Computed values

TiCuGeSi (P4/nmm) by PBEsol => bulk modulus K 140 GPa
TlGaO2 (Ima2) by PBEsol => bulk modulus K 72 GPa